Relaxed structures from a DFT study of N2 adsorbed on Ir(111) precovered with 1.9 (EtCp) per nm²

They can include metastable forms and reference structures, such as a clean host or a free molecule. Learned potentials proposed many of the starting structures, and made any amorphous part.

A slab (C21H27Ir150N2), relaxed in rev-vdW-DF2 with the first 100 atoms held:
200
Lattice="13.643 0 0 -6.8215 11.8152 0 0 0 30" pbc="T T F"
Ir 1.364 0.788 6
Ir 4.093 0.788 6
Ir 6.821 0.788 6
Ir 9.55 0.788 6
Ir 12.279 0.788 6
Ir 0 3.151 6
Ir 2.729 3.151 6
Ir 5.457 3.151 6
Ir 8.186 3.151 6
Ir 10.914 3.151 6
Ir -1.364 5.514 6
Ir 1.364 5.514 6
Ir 4.093 5.514 6
Ir 6.822 5.514 6
Ir 9.55 5.514 6
Ir -2.729 7.877 6
Ir 0 7.877 6
Ir 2.729 7.877 6
Ir 5.457 7.877 6
Ir 8.186 7.877 6
Ir -4.093 10.24 6
Ir -1.364 10.24 6
Ir 1.364 10.24 6
Ir 4.093 10.24 6
Ir 6.822 10.24 6
Ir 0 0 8.228
Ir 2.729 0 8.228
Ir 5.457 0 8.228
Ir 8.186 0 8.228
Ir 10.914 0 8.228
Ir -1.364 2.363 8.228
Ir 1.364 2.363 8.228
Ir 4.093 2.363 8.228
Ir 6.822 2.363 8.228
Ir 9.55 2.363 8.228
Ir -2.729 4.726 8.228
Ir 0 4.726 8.228
Ir 2.729 4.726 8.228
Ir 5.457 4.726 8.228
Ir 8.186 4.726 8.228
Ir -4.093 7.089 8.228
Ir -1.364 7.089 8.228
Ir 1.364 7.089 8.228
Ir 4.093 7.089 8.228
Ir 6.821 7.089 8.228
Ir -5.457 9.452 8.228
Ir -2.729 9.452 8.228
Ir 0 9.452 8.228
Ir 2.729 9.452 8.228
Ir 5.457 9.452 8.228
Ir 0 1.575 10.456
Ir 2.729 1.575 10.456
Ir 5.457 1.575 10.456
Ir 8.186 1.575 10.456
Ir 10.914 1.575 10.456
Ir -1.364 3.938 10.456
Ir 1.364 3.938 10.456
Ir 4.093 3.938 10.456
Ir 6.822 3.938 10.456
Ir 9.55 3.938 10.456
Ir -2.729 6.301 10.456
Ir 0 6.301 10.456
Ir 2.729 6.301 10.456
Ir 5.457 6.301 10.456
Ir 8.186 6.301 10.456
Ir -4.093 8.665 10.456
Ir -1.364 8.665 10.456
Ir 1.364 8.665 10.456
Ir 4.093 8.665 10.456
Ir 6.821 8.665 10.456
Ir -5.457 11.027 10.456
Ir -2.729 11.027 10.456
Ir 0 11.027 10.456
Ir 2.729 11.027 10.456
Ir 5.457 11.027 10.456
Ir 1.364 0.788 12.684
Ir 4.093 0.788 12.684
Ir 6.821 0.788 12.684
Ir 9.55 0.788 12.684
Ir 12.279 0.788 12.684
Ir 0 3.151 12.684
Ir 2.729 3.151 12.684
Ir 5.457 3.151 12.684
Ir 8.186 3.151 12.684
Ir 10.914 3.151 12.684
Ir -1.364 5.514 12.684
Ir 1.364 5.514 12.684
Ir 4.093 5.514 12.684
Ir 6.822 5.514 12.684
Ir 9.55 5.514 12.684
Ir -2.729 7.877 12.684
Ir 0 7.877 12.684
Ir 2.729 7.877 12.684
Ir 5.457 7.877 12.684
Ir 8.186 7.877 12.684
Ir -4.093 10.24 12.684
Ir -1.364 10.24 12.684
Ir 1.364 10.24 12.684
Ir 4.093 10.24 12.684
Ir 6.822 10.24 12.684
Ir 2.73 0.011 14.898
Ir 5.459 0.021 14.91
Ir -1.359 2.379 14.915
Ir 1.369 2.361 14.896
Ir 4.096 2.366 14.91
Ir 6.81 2.356 14.895
Ir 9.555 2.369 14.898
Ir -2.724 4.726 14.908
Ir -0.017 4.712 14.909
Ir 2.743 4.724 14.912
Ir 5.446 4.723 14.905
Ir 8.186 4.726 14.902
Ir -4.081 7.086 14.9
Ir -1.374 7.074 14.899
Ir 1.366 7.097 14.905
Ir 4.097 7.104 14.9
Ir 6.82 7.104 14.903
Ir 0.01 9.442 14.912
Ir 2.725 9.433 14.937
Ir 5.459 9.45 14.916
Ir 8.164 9.441 14.917
Ir -2.73 9.452 14.887
Ir 1.369 11.813 14.887
Ir 4.098 11.811 14.902
Ir 6.818 11.81 14.901
Ir 1.351 3.944 17.046
Ir 6.841 3.951 17.039
Ir 0.008 6.293 17.038
Ir 5.466 6.296 17.044
Ir 8.171 6.312 17.043
Ir -2.725 10.999 17.048
Ir 10.911 1.549 17.057
Ir 0.012 1.577 17.072
Ir 8.192 1.56 17.064
Ir 9.518 3.924 17.124
Ir 2.721 6.292 17.058
Ir -4.077 8.673 17.063
Ir -1.397 8.678 17.06
Ir -5.432 11.046 17.058
Ir 0.007 11.038 17.066
Ir 2.705 11.067 17.055
Ir 5.474 11.057 17.143
Ir 2.719 1.562 17.159
Ir 4.098 8.665 17.244
Ir 5.477 1.544 17.308
Ir -1.348 3.913 17.327
Ir 4.087 3.965 17.255
Ir -2.73 6.321 17.271
Ir 1.334 8.655 17.266
Ir 6.86 8.677 17.334
C 3.252 1.889 19.197
C 9.951 4.224 19.172
N 1.249 8.528 19.159
C 4.268 9.61 19.245
C 5.476 10.482 19.189
C 4.638 1.313 19.342
C 5.587 2.399 19.322
C 3.436 3.374 19.255
C 11.317 3.637 19.285
C 4.839 3.684 19.292
C 10.165 5.701 19.251
C -2.069 5.981 19.323
C 4.664 8.231 19.311
C -1.333 4.675 19.403
C 6.152 8.195 19.351
C 6.65 9.55 19.354
H -4.23 8.681 19.545
H -0.011 11.263 19.541
H 9.395 6.368 19.641
H 3.319 9.995 19.621
H -5.368 10.925 19.624
H -2.545 11.027 19.587
H 11.457 2.63 19.681
H 2.666 4.032 19.656
H 5.257 4.598 19.719
H 6.585 2.335 19.758
H 0.408 2.511 19.837
H 9.161 3.79 19.798
H 0.748 5.069 19.78
H -1.65 6.881 19.781
H 4.058 7.438 19.753
H 6.682 7.353 19.799
H 5.473 11.377 19.825
H 2.486 1.458 19.854
C 4.795 0.033 20.126
C 7.835 10.05 20.148
C -0.106 4.58 20.283
N 1.204 8.425 20.281
C -4.72 9.04 20.473
C -0.606 11.424 20.463
C 0.253 3.161 20.716
H 8.521 8.167 21.011
H -0.604 10.481 21.028
H 4.223 0.177 21.065
H 6.739 0.37 21.064
H -3.941 9.495 21.102
H 7.416 10.452 21.093
H -0.312 5.193 21.182
H -0.547 2.719 21.329
H 1.172 3.156 21.319

A slab (C21H27Ir150N2), relaxed in rev-vdW-DF2 with the first 100 atoms held:
200
Lattice="13.643 0 0 -6.8215 11.8152 0 0 0 30" pbc="T T F"
Ir 1.364 0.788 6
Ir 4.093 0.788 6
Ir 6.821 0.788 6
Ir 9.55 0.788 6
Ir 12.279 0.788 6
Ir 0 3.151 6
Ir 2.729 3.151 6
Ir 5.457 3.151 6
Ir 8.186 3.151 6
Ir 10.914 3.151 6
Ir -1.364 5.514 6
Ir 1.364 5.514 6
Ir 4.093 5.514 6
Ir 6.822 5.514 6
Ir 9.55 5.514 6
Ir -2.729 7.877 6
Ir 0 7.877 6
Ir 2.729 7.877 6
Ir 5.457 7.877 6
Ir 8.186 7.877 6
Ir -4.093 10.24 6
Ir -1.364 10.24 6
Ir 1.364 10.24 6
Ir 4.093 10.24 6
Ir 6.822 10.24 6
Ir 0 0 8.228
Ir 2.729 0 8.228
Ir 5.457 0 8.228
Ir 8.186 0 8.228
Ir 10.914 0 8.228
Ir -1.364 2.363 8.228
Ir 1.364 2.363 8.228
Ir 4.093 2.363 8.228
Ir 6.822 2.363 8.228
Ir 9.55 2.363 8.228
Ir -2.729 4.726 8.228
Ir 0 4.726 8.228
Ir 2.729 4.726 8.228
Ir 5.457 4.726 8.228
Ir 8.186 4.726 8.228
Ir -4.093 7.089 8.228
Ir -1.364 7.089 8.228
Ir 1.364 7.089 8.228
Ir 4.093 7.089 8.228
Ir 6.821 7.089 8.228
Ir -5.457 9.452 8.228
Ir -2.729 9.452 8.228
Ir 0 9.452 8.228
Ir 2.729 9.452 8.228
Ir 5.457 9.452 8.228
Ir 0 1.575 10.456
Ir 2.729 1.575 10.456
Ir 5.457 1.575 10.456
Ir 8.186 1.575 10.456
Ir 10.914 1.575 10.456
Ir -1.364 3.938 10.456
Ir 1.364 3.938 10.456
Ir 4.093 3.938 10.456
Ir 6.822 3.938 10.456
Ir 9.55 3.938 10.456
Ir -2.729 6.301 10.456
Ir 0 6.301 10.456
Ir 2.729 6.301 10.456
Ir 5.457 6.301 10.456
Ir 8.186 6.301 10.456
Ir -4.093 8.665 10.456
Ir -1.364 8.665 10.456
Ir 1.364 8.665 10.456
Ir 4.093 8.665 10.456
Ir 6.821 8.665 10.456
Ir -5.457 11.027 10.456
Ir -2.729 11.027 10.456
Ir 0 11.027 10.456
Ir 2.729 11.027 10.456
Ir 5.457 11.027 10.456
Ir 1.364 0.788 12.684
Ir 4.093 0.788 12.684
Ir 6.821 0.788 12.684
Ir 9.55 0.788 12.684
Ir 12.279 0.788 12.684
Ir 0 3.151 12.684
Ir 2.729 3.151 12.684
Ir 5.457 3.151 12.684
Ir 8.186 3.151 12.684
Ir 10.914 3.151 12.684
Ir -1.364 5.514 12.684
Ir 1.364 5.514 12.684
Ir 4.093 5.514 12.684
Ir 6.822 5.514 12.684
Ir 9.55 5.514 12.684
Ir -2.729 7.877 12.684
Ir 0 7.877 12.684
Ir 2.729 7.877 12.684
Ir 5.457 7.877 12.684
Ir 8.186 7.877 12.684
Ir -4.093 10.24 12.684
Ir -1.364 10.24 12.684
Ir 1.364 10.24 12.684
Ir 4.093 10.24 12.684
Ir 6.822 10.24 12.684
Ir 2.728 0.011 14.906
Ir 5.456 0.007 14.899
Ir 10.909 0.006 14.927
Ir 1.379 2.355 14.901
Ir 4.09 2.365 14.907
Ir 6.813 2.361 14.899
Ir 9.56 2.356 14.913
Ir 12.266 2.356 14.909
Ir -2.734 4.738 14.9
Ir 0.001 4.727 14.889
Ir 2.744 4.722 14.907
Ir 5.443 4.724 14.911
Ir 8.183 4.738 14.904
Ir -1.376 7.081 14.905
Ir 1.368 7.108 14.904
Ir 4.092 7.11 14.913
Ir 6.832 7.077 14.912
Ir 9.548 7.084 14.911
Ir -5.448 9.445 14.901
Ir -2.734 9.448 14.901
Ir 0.008 9.44 14.913
Ir 2.73 9.447 14.91
Ir 5.445 9.441 14.912
Ir 1.369 11.808 14.896
Ir 6.818 11.814 14.891
Ir 9.536 3.922 17.038
Ir 1.332 3.954 17.04
Ir 2.721 6.286 17.045
Ir -0.027 11.039 17.049
Ir 0.002 1.563 17.062
Ir 8.168 1.579 17.06
Ir 6.829 3.943 17.052
Ir -1.334 3.953 17.059
Ir -0.001 6.279 17.064
Ir 5.458 6.303 17.063
Ir -1.357 8.674 17.052
Ir 6.805 8.678 17.055
Ir -5.469 11.024 17.071
Ir -2.728 11.004 17.052
Ir 2.697 11.038 17.122
Ir 5.508 11.03 17.057
Ir 5.481 1.561 17.158
Ir -4.089 8.69 17.159
Ir 2.708 1.552 17.259
Ir 10.918 1.593 17.271
Ir 4.095 3.961 17.276
Ir -2.701 6.294 17.27
Ir 8.164 6.299 17.277
Ir 1.342 8.647 17.277
Ir 4.118 8.665 17.302
N 10.947 1.648 19.168
C 4.978 1.842 19.213
C -4.073 8.114 19.216
C 2.643 10.507 19.183
C 3.587 1.269 19.252
C 2.61 2.322 19.301
C 4.753 3.33 19.264
C 3.343 3.619 19.307
C -3.335 5.814 19.311
C 8.818 5.819 19.311
C -2.893 7.181 19.263
C 8.384 7.19 19.262
C 2.021 8.198 19.318
C 1.505 9.54 19.269
C 3.867 9.663 19.277
C 3.519 8.265 19.363
H 3.409 0.27 19.652
H 1.616 2.224 19.739
H 5.515 3.991 19.686
H -1.936 7.518 19.669
H 7.436 7.537 19.678
H 0.535 9.833 19.677
H 4.805 10.063 19.67
H 2.903 4.51 19.757
H -2.763 4.996 19.75
H 8.246 5.003 19.757
H 4.153 6.259 19.814
H 1.481 7.354 19.753
H 2.588 11.4 19.816
H 6.095 0.183 19.988
H 6.975 1.712 20
H -4.913 9.937 19.991
H -3.146 9.865 20.026
H 5.384 7.495 20.051
C 5.985 1.262 20.197
C 4.312 7.282 20.191
C -4.059 9.27 20.207
N 10.959 1.682 20.293
C 5.58 1.479 21.661
C 3.95 7.366 21.68
C -4.104 8.805 21.669
H 2.89 7.124 21.85
H 4.611 1.005 21.883
H 5.487 2.551 21.896
H -3.25 8.153 21.909
H 8.619 8.239 21.881
H 4.13 8.378 22.073
H 6.329 1.05 22.341
H 4.554 6.659 22.266
H -4.074 9.665 22.354

A slab (C21H27Ir150N2), relaxed in rev-vdW-DF2 with the first 100 atoms held:
200
Lattice="13.643 0 0 -6.8215 11.8152 0 0 0 30" pbc="T T F"
Ir 1.364 0.788 6
Ir 4.093 0.788 6
Ir 6.821 0.788 6
Ir 9.55 0.788 6
Ir 12.279 0.788 6
Ir 0 3.151 6
Ir 2.729 3.151 6
Ir 5.457 3.151 6
Ir 8.186 3.151 6
Ir 10.914 3.151 6
Ir -1.364 5.514 6
Ir 1.364 5.514 6
Ir 4.093 5.514 6
Ir 6.822 5.514 6
Ir 9.55 5.514 6
Ir -2.729 7.877 6
Ir 0 7.877 6
Ir 2.729 7.877 6
Ir 5.457 7.877 6
Ir 8.186 7.877 6
Ir -4.093 10.24 6
Ir -1.364 10.24 6
Ir 1.364 10.24 6
Ir 4.093 10.24 6
Ir 6.822 10.24 6
Ir 0 0 8.228
Ir 2.729 0 8.228
Ir 5.457 0 8.228
Ir 8.186 0 8.228
Ir 10.914 0 8.228
Ir -1.364 2.363 8.228
Ir 1.364 2.363 8.228
Ir 4.093 2.363 8.228
Ir 6.822 2.363 8.228
Ir 9.55 2.363 8.228
Ir -2.729 4.726 8.228
Ir 0 4.726 8.228
Ir 2.729 4.726 8.228
Ir 5.457 4.726 8.228
Ir 8.186 4.726 8.228
Ir -4.093 7.089 8.228
Ir -1.364 7.089 8.228
Ir 1.364 7.089 8.228
Ir 4.093 7.089 8.228
Ir 6.821 7.089 8.228
Ir -5.457 9.452 8.228
Ir -2.729 9.452 8.228
Ir 0 9.452 8.228
Ir 2.729 9.452 8.228
Ir 5.457 9.452 8.228
Ir 0 1.575 10.456
Ir 2.729 1.575 10.456
Ir 5.457 1.575 10.456
Ir 8.186 1.575 10.456
Ir 10.914 1.575 10.456
Ir -1.364 3.938 10.456
Ir 1.364 3.938 10.456
Ir 4.093 3.938 10.456
Ir 6.822 3.938 10.456
Ir 9.55 3.938 10.456
Ir -2.729 6.301 10.456
Ir 0 6.301 10.456
Ir 2.729 6.301 10.456
Ir 5.457 6.301 10.456
Ir 8.186 6.301 10.456
Ir -4.093 8.665 10.456
Ir -1.364 8.665 10.456
Ir 1.364 8.665 10.456
Ir 4.093 8.665 10.456
Ir 6.821 8.665 10.456
Ir -5.457 11.027 10.456
Ir -2.729 11.027 10.456
Ir 0 11.027 10.456
Ir 2.729 11.027 10.456
Ir 5.457 11.027 10.456
Ir 1.364 0.788 12.684
Ir 4.093 0.788 12.684
Ir 6.821 0.788 12.684
Ir 9.55 0.788 12.684
Ir 12.279 0.788 12.684
Ir 0 3.151 12.684
Ir 2.729 3.151 12.684
Ir 5.457 3.151 12.684
Ir 8.186 3.151 12.684
Ir 10.914 3.151 12.684
Ir -1.364 5.514 12.684
Ir 1.364 5.514 12.684
Ir 4.093 5.514 12.684
Ir 6.822 5.514 12.684
Ir 9.55 5.514 12.684
Ir -2.729 7.877 12.684
Ir 0 7.877 12.684
Ir 2.729 7.877 12.684
Ir 5.457 7.877 12.684
Ir 8.186 7.877 12.684
Ir -4.093 10.24 12.684
Ir -1.364 10.24 12.684
Ir 1.364 10.24 12.684
Ir 4.093 10.24 12.684
Ir 6.822 10.24 12.684
Ir 2.73 0.01 14.898
Ir 5.458 0.023 14.912
Ir -1.367 2.368 14.897
Ir 1.369 2.359 14.896
Ir 4.096 2.367 14.91
Ir 6.81 2.358 14.897
Ir 9.545 2.38 14.912
Ir -0.009 4.718 14.899
Ir 2.744 4.726 14.909
Ir 5.448 4.723 14.909
Ir 8.195 4.718 14.914
Ir 10.91 4.726 14.911
Ir -4.083 7.081 14.896
Ir -1.377 7.08 14.906
Ir 1.365 7.098 14.903
Ir 4.094 7.103 14.9
Ir 6.82 7.105 14.908
Ir 0.009 9.444 14.912
Ir 2.723 9.432 14.937
Ir 5.458 9.448 14.912
Ir 8.165 9.439 14.917
Ir -2.731 9.452 14.887
Ir 1.367 11.813 14.888
Ir 4.096 11.811 14.9
Ir 6.817 11.81 14.897
Ir 6.835 3.943 17.041
Ir 1.346 3.952 17.047
Ir 0.011 6.293 17.043
Ir 5.465 6.296 17.045
Ir 8.172 6.313 17.042
Ir -2.728 11.001 17.049
Ir 10.908 1.549 17.052
Ir 0.004 1.577 17.063
Ir 8.18 1.553 17.068
Ir 2.719 6.294 17.058
Ir -4.077 8.672 17.061
Ir -1.397 8.68 17.065
Ir -5.433 11.043 17.054
Ir 0.001 11.04 17.069
Ir 2.703 11.063 17.054
Ir 5.465 11.059 17.138
Ir 2.713 1.562 17.154
Ir -1.329 3.916 17.162
Ir 4.098 8.661 17.244
Ir 5.467 1.549 17.32
Ir 9.535 3.911 17.271
Ir 4.085 3.968 17.256
Ir -2.721 6.321 17.267
Ir 1.333 8.659 17.265
Ir 6.863 8.681 17.338
C 3.216 1.898 19.196
C -1.82 4.204 19.222
C -2.054 5.692 19.247
N 1.241 8.539 19.159
C 4.25 9.592 19.241
C 5.439 10.488 19.181
C 5.549 2.414 19.335
C 3.394 3.383 19.253
C 10.433 3.624 19.263
C 4.797 3.698 19.301
C 9.453 4.676 19.309
C 10.181 5.973 19.303
C 4.678 8.223 19.312
C 4.603 1.325 19.35
C 6.168 8.219 19.358
C 6.631 9.586 19.354
H -0.199 1.806 19.495
H 2.613 4.038 19.643
H -4.19 8.881 19.579
H 3.298 9.957 19.623
H -5.449 11.028 19.628
H -2.572 11.039 19.589
H -0.04 11.282 19.556
H 10.252 2.622 19.657
H 5.208 4.612 19.732
H -1.295 6.355 19.672
H 2.441 1.47 19.847
H 6.544 2.352 19.78
H 8.463 4.578 19.758
H -3.887 6.866 19.756
H 4.088 7.417 19.751
H 6.713 7.393 19.818
H 5.415 11.384 19.815
C 4.763 0.044 20.132
H 0.143 4.239 20.072
C 7.787 10.138 20.155
C -0.821 3.742 20.282
N 1.192 8.442 20.281
C -0.608 2.242 20.429
C -4.729 9.182 20.499
C -0.638 11.44 20.475
H 12.095 1.713 20.654
H 8.539 8.277 21.002
H -0.638 10.495 21.038
H 4.185 0.184 21.069
H 6.702 0.385 21.08
H 7.34 10.529 21.091
H 0.102 2.028 21.243
H -3.999 9.661 21.168
H -1.171 4.146 21.255

A slab (C21H27Ir150N2), relaxed in rev-vdW-DF2 with the first 100 atoms held:
200
Lattice="13.643 0 0 -6.8215 11.8152 0 0 0 30" pbc="T T F"
Ir 1.364 0.788 6
Ir 4.093 0.788 6
Ir 6.821 0.788 6
Ir 9.55 0.788 6
Ir 12.279 0.788 6
Ir 0 3.151 6
Ir 2.729 3.151 6
Ir 5.457 3.151 6
Ir 8.186 3.151 6
Ir 10.914 3.151 6
Ir -1.364 5.514 6
Ir 1.364 5.514 6
Ir 4.093 5.514 6
Ir 6.822 5.514 6
Ir 9.55 5.514 6
Ir -2.729 7.877 6
Ir 0 7.877 6
Ir 2.729 7.877 6
Ir 5.457 7.877 6
Ir 8.186 7.877 6
Ir -4.093 10.24 6
Ir -1.364 10.24 6
Ir 1.364 10.24 6
Ir 4.093 10.24 6
Ir 6.822 10.24 6
Ir 0 0 8.228
Ir 2.729 0 8.228
Ir 5.457 0 8.228
Ir 8.186 0 8.228
Ir 10.914 0 8.228
Ir -1.364 2.363 8.228
Ir 1.364 2.363 8.228
Ir 4.093 2.363 8.228
Ir 6.822 2.363 8.228
Ir 9.55 2.363 8.228
Ir -2.729 4.726 8.228
Ir 0 4.726 8.228
Ir 2.729 4.726 8.228
Ir 5.457 4.726 8.228
Ir 8.186 4.726 8.228
Ir -4.093 7.089 8.228
Ir -1.364 7.089 8.228
Ir 1.364 7.089 8.228
Ir 4.093 7.089 8.228
Ir 6.821 7.089 8.228
Ir -5.457 9.452 8.228
Ir -2.729 9.452 8.228
Ir 0 9.452 8.228
Ir 2.729 9.452 8.228
Ir 5.457 9.452 8.228
Ir 0 1.575 10.456
Ir 2.729 1.575 10.456
Ir 5.457 1.575 10.456
Ir 8.186 1.575 10.456
Ir 10.914 1.575 10.456
Ir -1.364 3.938 10.456
Ir 1.364 3.938 10.456
Ir 4.093 3.938 10.456
Ir 6.822 3.938 10.456
Ir 9.55 3.938 10.456
Ir -2.729 6.301 10.456
Ir 0 6.301 10.456
Ir 2.729 6.301 10.456
Ir 5.457 6.301 10.456
Ir 8.186 6.301 10.456
Ir -4.093 8.665 10.456
Ir -1.364 8.665 10.456
Ir 1.364 8.665 10.456
Ir 4.093 8.665 10.456
Ir 6.821 8.665 10.456
Ir -5.457 11.027 10.456
Ir -2.729 11.027 10.456
Ir 0 11.027 10.456
Ir 2.729 11.027 10.456
Ir 5.457 11.027 10.456
Ir 1.364 0.788 12.684
Ir 4.093 0.788 12.684
Ir 6.821 0.788 12.684
Ir 9.55 0.788 12.684
Ir 12.279 0.788 12.684
Ir 0 3.151 12.684
Ir 2.729 3.151 12.684
Ir 5.457 3.151 12.684
Ir 8.186 3.151 12.684
Ir 10.914 3.151 12.684
Ir -1.364 5.514 12.684
Ir 1.364 5.514 12.684
Ir 4.093 5.514 12.684
Ir 6.822 5.514 12.684
Ir 9.55 5.514 12.684
Ir -2.729 7.877 12.684
Ir 0 7.877 12.684
Ir 2.729 7.877 12.684
Ir 5.457 7.877 12.684
Ir 8.186 7.877 12.684
Ir -4.093 10.24 12.684
Ir -1.364 10.24 12.684
Ir 1.364 10.24 12.684
Ir 4.093 10.24 12.684
Ir 6.822 10.24 12.684
Ir -0.007 0.012 14.91
Ir 2.726 0.005 14.892
Ir 5.461 -0.001 14.888
Ir 8.195 0.009 14.928
Ir -1.354 2.354 14.907
Ir 1.358 2.366 14.909
Ir 4.082 2.363 14.893
Ir 6.834 2.358 14.912
Ir 9.54 2.353 14.908
Ir -2.72 4.746 14.919
Ir 0.011 4.72 14.9
Ir 2.706 4.724 14.922
Ir 5.456 4.728 14.888
Ir 8.192 4.73 14.895
Ir -4.089 7.09 14.912
Ir -1.376 7.081 14.902
Ir 1.367 7.102 14.906
Ir 4.091 7.105 14.903
Ir 6.83 7.09 14.892
Ir -2.744 9.445 14.904
Ir 0.006 9.438 14.917
Ir 2.726 9.449 14.911
Ir 5.442 9.436 14.917
Ir -5.444 9.453 14.915
Ir 4.089 11.808 14.894
Ir -1.376 3.946 17.044
Ir 9.556 3.921 17.044
Ir 4.125 3.954 17.045
Ir -1.354 8.67 17.046
Ir 6.811 8.665 17.048
Ir -5.455 11.015 17.049
Ir -0.056 11.032 17.05
Ir 5.439 1.568 17.066
Ir 10.913 1.572 17.06
Ir 6.798 3.962 17.07
Ir -0.004 6.296 17.056
Ir 2.733 6.288 17.052
Ir 5.472 6.291 17.061
Ir 2.752 11.032 17.14
Ir 5.464 11.036 17.051
Ir -2.729 11.053 17.066
Ir 2.755 1.573 17.151
Ir 8.166 6.282 17.154
Ir -0.021 1.558 17.265
Ir 8.168 1.587 17.272
Ir 1.381 3.961 17.307
Ir -2.717 6.275 17.305
Ir -4.105 8.697 17.265
Ir 1.332 8.661 17.259
Ir 4.12 8.661 17.309
N 8.142 1.626 19.169
C 2.231 1.859 19.195
C 8.688 6.602 19.199
C 2.732 10.443 19.194
C 0.865 1.257 19.26
C -0.125 2.301 19.308
C 2.018 3.345 19.326
C 0.598 3.603 19.325
C 10.078 6.034 19.326
C -2.622 7.126 19.321
C 8.865 8.087 19.264
C 1.921 8.189 19.303
C 3.409 8.152 19.324
C -3.377 8.408 19.302
C 3.902 9.507 19.328
C 1.519 9.571 19.259
H 0.706 0.25 19.65
H 9.677 3.947 19.649
H 0.569 9.941 19.649
H -1.118 2.188 19.748
H 4.022 4.04 19.692
H 1.323 7.389 19.744
H 8.088 8.74 19.664
H -2.966 9.323 19.732
H 5.511 10.882 19.679
H 3.008 1.409 19.827
H 0.157 4.492 19.782
H 7.91 6.163 19.838
H -1.63 7.059 19.773
H 3.958 7.319 19.769
H 2.742 11.329 19.839
H -2.29 4.424 19.928
H 2.763 5.255 19.934
H 5.921 9.183 19.954
C 3.001 4.191 20.094
C 10.311 4.748 20.078
C 5.126 9.931 20.099
N 8.125 1.645 20.295
C 2.976 3.862 21.593
C 10.01 4.899 21.575
C 4.821 10.104 21.594
H 8.96 5.179 21.748
H 3.251 2.813 21.779
H 4.055 10.875 21.763
H 1.974 4.029 22.018
H -2.996 5.674 22.029
H 4.455 9.162 22.031
H 10.193 3.951 22.1
H 3.689 4.497 22.139
H 5.727 10.403 22.141
